First-principles data

Q: What does r2SCAN and PBEsol+U give for orthorhombic Mn2SnS4 [Cmmm, no. 65]?
A: The static dielectric constant is 17.7.

Q: What does r²SCAN give for trigonal SrIr2P2 [P3221, no. 154]?
A: The static dielectric constant is 45.7.

Task: estimate the r2SCAN and HSE06 result for tetragonal CaCuSi4O10 [P4/ncc, no. 130].
Answer: static dielectric constant 5.8

Q: What does r²SCAN give for trigonal Rb2PdC2 [P-3m1, no. 164]?
A: The static dielectric constant is 10.7.

Task: estimate the r2SCAN and r2SCAN+rVV10 result for cubic ordered Ga0.25Al0.75Sb [P-43m, no. 215].
Answer: static dielectric constant 12.5

Q: What does r2SCAN and r2SCAN+rVV10 give for orthorhombic Sr3GaP3 [Cmce, no. 64]?
A: The static dielectric constant is 16.1.

Task: estimate the r²SCAN result for cotunnite-type SrH2 [Pnma, no. 62].
Answer: static dielectric constant 10.0

Q: What does r²SCAN give for tetragonal RhAsO4 [I41md, no. 109]?
A: The static dielectric constant is 24.9.

Task: estimate the r²SCAN result for hexagonal LaCuO2 [P63/mmc, no. 194].
Answer: static dielectric constant 12.2

Q: What does r²SCAN give for SrAl2As2O7 [R32]?
A: The static dielectric constant is 6.8.

Q: What does PBEsol+U give for rhombohedral Sc3VO6 [R-3, no. 148]?
A: The static dielectric constant is 15.2.

Q: What does r2SCAN+U and HSE06 give for melilite-type K2CoV2O7?
A: The static dielectric constant is 6.5.

Q: What does r²SCAN give for HfTiO4 [P2/c]?
A: The static dielectric constant is 28.3.
In the lab, HfTiO4 (Pbcn) shows a static permittivity of 33.3 (ceramic, quenched (high) form).

Q: What does PBEsol+U give for monoclinic CaLa3Ti4O12 [Pm, no. 6]?
A: The static dielectric constant is 28.0.

Q: What does r²SCAN give for triclinic NaLa(SO4)2 [P-1, no. 2]?
A: The static dielectric constant is 9.6.

Task: estimate the r²SCAN result for BaY2PdO5 [P4/mbm].
Answer: static dielectric constant 23.3

Q: What does r2SCAN and r2SCAN+rVV10 give for tetragonal LiOH [P4/nmm, no. 129]?
A: The static dielectric constant is 6.2.

Q: What does r2SCAN and r2SCAN+rVV10 give for monoclinic AgPb2Br5 [C2/c, no. 15]?
A: The static dielectric constant is 40.2.

Task: estimate the r²SCAN result for CsNbB2O6 [Pmn21].
Answer: static dielectric constant 9.6

Q: What does r2SCAN and r2SCAN+rVV10 give for monoclinic BiCdSe2I [C2/m, no. 12]?
A: The static dielectric constant is 34.9.

Task: estimate the r2SCAN and r2SCAN+rVV10 result for AgGaSnSe4 [I-4].
Answer: static dielectric constant 10.3

Q: What does r2SCAN+U and HSE06 give for rhombohedral GaCrF6 [R-3, no. 148]?
A: The static dielectric constant is 5.6.

Task: estimate the r²SCAN result for Zn3BeS4 [P-43m].
Answer: static dielectric constant 8.3

Q: What does r2SCAN+U and HSE06 give for triclinic MgMnB2O5 [P-1, no. 2]?
A: The static dielectric constant is 8.2.